Calculated properties

Q: What does r2SCAN give for an O atom (of a hydroxyl; neighbours In at 2.23 Å (which has 5 O), In at 2.31 Å (6 O), In at 2.34 Å (3 O); H at 0.977 Å; 0.98 Å from the defect) at interstitial H (charge -1; as a hydroxyl; nearest metals In at 2.5 Å, In at 2.5 Å, In at 2.6 Å, Zn at 2.9 Å and Ga at 3.1 Å) in amorphous-phase InGaZnO4 (remark: such values missed their lab check; a learned potential made the glass; metals trap two of the electrons, and in HSE06 such forms are almost never as stable as charge +1; includes a lasting rearrangement of the glass)?
A: The quadrupole coupling C_Q of ¹⁷O is -4.93 MHz and the field-gradient asymmetry η is 0.31.

Task: estimate the HSE06 ΔSCF on r2SCAN+rVV10 geometries result for a Hf atom (bonded to 4 Br, and to 2 O of the surface) of intact adsorbed HfBr4 on amorphous SiO2 with 4.1 OH per nm² (coverage 0.69 per nm²) (remark: not checked against measurements; one small patch, and a learned potential made the glass; the surface is metastable, as it has a lower form; less sure for a transition metal in a compound).
Answer: core-level Hf 4f7/2 binding-energy shift (relative to Hf bonded to 4 Br in gaseous HfBr4) -0.96 eV